rev-vdW-DF2 on r2SCAN+rVV10 geometries run on one Ag atom on free-standing monolayer 1T-ZrS2 with one S vacancy in the upper face (remark: the same calculation in r2SCAN+rVV10 missed its lab check) finished: binding energy (at its deepest site, against the free atom, positive if bound) = 2.60 eV, energy relative to the free atom (at the transition state for passing through) = 0.15 eV, energy relative to an adatom on the pristine sheet (at its deepest site) = -1.11 eV, energy relative to an adatom on the pristine sheet (at the transition state for passing through) = 1.64 eV
rev-vdW-DF2 run on the reaction CH3CN* + O* → CH2CN* + OH* on Ni(111) finished: C-H distance in the transition state (breaking bond) = 1.49 Å, H-O distance in the transition state (forming bond) = 1.17 Å, magnitude of the transition state's imaginary frequency (rigid slab) = 1171 cm-1, net Bader charge on the adsorbate in the transition state = -1.20 e, zero-point correction to the forward barrier = -0.15 eV
TASK on r2SCAN geometries run on crystalline silicon (Fd-3m) with 7.7×10²⁰ cm⁻³ of tellurium impurities occupying 1.56% of the lattice sites, non-SOC calculation, ordered array of neutral impurities, host at its undoped r2SCAN lattice constants (remark: not checked against measurements) finished: shift of the valence band edge on doping (aligned at the host's cores) = -0.094 eV, spectral weight kept by the valence band edge = 98 %, share of the valence band edge on Te = 2.8 %, shift of the conduction band edge on doping (aligned at the host's cores) = -0.221 eV, spectral weight kept by the conduction band edge = 74 %, share of the conduction band edge on Te = 9.7 %
r2SCAN+rVV10 run on Al0.75Sc0.25N (wurtzite), La content 2.08% of cation sites, cell relaxed to zero stress, single Al35Sc12LaN48 SQS, lowest-energy polarization inversion path found with no imposed uniformity, 48 f.u. (remark: not checked against measurements) finished: switching barrier = 81.9 meV per formula unit